Computed values

gas-phase dissociative ionization e⁻ + GeH(OMe) → Ge(OMe) + H⁺ + 2 e⁻ | CCSD(T)//ωB97X-D3(BJ) (remark: not checked against measurements) | thermochemical threshold energy at 0 K: 16.53 eV
ZrN (Fm-3m), self-supporting film (orientation (100), thickness 1.15 nm), 5 atomic layers thick, [001] transport direction, T = 300 K | PBEsol on rescaled r²SCAN geometries (remark: not checked against measurements) | ballistic conductance per width (Fermi level shifted by -0.2 eV): 13.8 G₀/nm | ballistic conductance per width (Fermi level shifted by -0.1 eV): 14.4 G₀/nm | ballistic conductance per width (Fermi level shifted by +0.1 eV): 14.3 G₀/nm | ballistic conductance per width (Fermi level shifted by +0.2 eV): 14.5 G₀/nm
reduced-density amorphous InGaZnO4 (ρ = 4.75 g cm⁻³), O atom (bonded to 2 In, 1 Ga and 1 Zn; 3.03 Å from the defect) at an O vacancy (charge 0; the missing O was bonded to 2 Ga and 1 Zn; nearest metals Ga at 2.1 Å, Ga at 2.4 Å, Zn at 2.6 Å, In at 3.6 Å and In at 3.6 Å) | LAK on r²SCAN geometries (remark: such values missed their lab check; a learned potential made the glass) | quadrupole coupling C_Q of ¹⁷O: 3.20 MHz
unsupported (010) nanosheet comprising 3 cationic layers of orthorhombic Pca21-Hf0.5Zr0.5O2, clean slab, c as the polar axis, Hf layers alternating with Zr layers | r²SCAN+rVV10 (remark: not checked against measurements; it may have no barrier to the lower form; only metastable) | mean cation Bader charge in cation layer 1 (counted from the face with the higher vacuum level): 2.57 e | mean cation Bader charge in cation layer 2 (counted from the face with the higher vacuum level): 2.65 e | mean cation Bader charge in cation layer 3 (counted from the face with the higher vacuum level): 2.57 e
OH-terminated amorphous Ta2O5 (4.7 OH nm⁻²), reaction C3H9OSi* + H2O → C3H10OSi + OH* at a full inhibitor layer of (dimethylamino)trimethylsilane (bound by SiMe3(NMe2) + H* → SiC3H9* + C2H7N; 3.9 per nm²), surface cell area 1.27 nm², p = 10 Pa | transition-state theory on r²SCAN+rVV10 (remark: this method missed its lab check on layers' densities and losses; one patch of a glass that a learned potential made; the loss may only thin the layer; the slab has a lower form) | log10 of the net rate per site in s⁻¹, ignoring competing reactions (150 °C): -0.2 | log10 of the net rate per site in s⁻¹, ignoring competing reactions (250 °C): 0.1 | log10 of the net rate per site in s⁻¹, ignoring competing reactions (350 °C): 0.3 | log10 of the net rate per site in s⁻¹, ignoring competing reactions (450 °C): 0.5
OH-terminated amorphous SiO2 (4.1 OH nm⁻²), reaction O-H* + HfCp2Cl2 → O-Hf(C5H5)2Cl* + HCl (HfCp2Cl2 = dichlorobis(cyclopentadienyl)hafnium) at a full inhibitor layer of (dimethylamino)trimethylsilane (bound by SiMe3(NMe2) + H* → SiC3H9* + C2H7N; 2.8 per nm²), surface cell area 1.45 nm², p = 10 Pa | transition-state theory on r²SCAN+rVV10 (remark: not checked against measurements; a higher saddle may lie on the way; one patch of a glass that a learned potential made; the slab has a lower form; with estimated vibrations) | log10 of the net rate per site in s⁻¹, ignoring competing reactions (150 °C): -33.6 | log10 of the net rate per site in s⁻¹, ignoring competing reactions (250 °C): -27.8 | log10 of the net rate per site in s⁻¹, ignoring competing reactions (350 °C): -23.8
elementary step Si2* → 2Si* on the Mo(321) surface | rev-vdW-DF2 | Si-Si distance in the transition state (breaking bond): 3.84 Å | magnitude of the transition state's imaginary frequency (rigid slab): 90 cm-1 | net Bader charge on the adsorbate in the transition state: -0.75 e | zero-point correction to the forward barrier: -0.01 eV
gas-phase dissociative ionization e⁻ + AlMe2(nPr) → AlMe2⁺ + nPr + 2 e⁻ | CCSD(T)//ωB97X-D3(BJ) (remark: not checked against measurements) | thermochemical threshold energy at 0 K: 9.52 eV